{"compound": "single Cu adatom on the Ru(0001) surface alloy with 25 at.% Sb in the outermost layer", "method": "transition-state theory on RPBE with PBEsol's prefactor", "remark": "not checked against measurements; the added element's arrangement is assumed", "jump rate per path along the easiest diffusion direction at 25 °C [s⁻¹]": 12000, "jump rate per path along the easiest diffusion direction at 100 °C [s⁻¹]": 550000, "jump rate per path along the easiest diffusion direction at 250 °C [s⁻¹]": 4.5e+07, "jump rate per path along the easiest diffusion direction at 400 °C [s⁻¹]": 5.1e+08}
{"compound": "a single Mo adatom on Cu(100) under 1.5% of biaxial compression", "method": "transition-state theory on r2SCAN+rVV10", "remark": "not checked against measurements", "jump rate per path along the easiest diffusion direction at 25 °C [s⁻¹]": 480000, "jump rate per path along the easiest diffusion direction at 100 °C [s⁻¹]": 1.1e+07, "jump rate per path along the easiest diffusion direction at 250 °C [s⁻¹]": 3.8e+08, "jump rate per path along the easiest diffusion direction at 400 °C [s⁻¹]": 2.7e+09}
{"compound": "isolated Ir adatom on Mo(211)", "method": "transition-state theory on PBEsol with r2SCAN+rVV10's prefactor", "remark": "the same calculation in r2SCAN+rVV10 missed its lab check on barriers", "jump rate per path along the easiest diffusion direction at 25 °C [s⁻¹]": 170, "jump rate per path along the easiest diffusion direction at 100 °C [s⁻¹]": 18000, "jump rate per path along the easiest diffusion direction at 250 °C [s⁻¹]": 3.5e+06, "jump rate per path along the easiest diffusion direction at 400 °C [s⁻¹]": 6.4e+07}
{"compound": "adsorbed Cu monomer on compressively strained W(110) (1.5%, biaxial)", "method": "transition-state theory on r2SCAN+rVV10", "remark": "not checked against measurements", "jump rate per path along the easiest diffusion direction at 25 °C [s⁻¹]": 4.4e+06, "jump rate per path along the easiest diffusion direction at 100 °C [s⁻¹]": 5.2e+07, "jump rate per path along the easiest diffusion direction at 250 °C [s⁻¹]": 8.6e+08, "jump rate per path along the easiest diffusion direction at 400 °C [s⁻¹]": 4.1e+09}